Computed values

MgCoC2O6 (space group R-3) / r2SCAN+U / bulk modulus K 125 GPa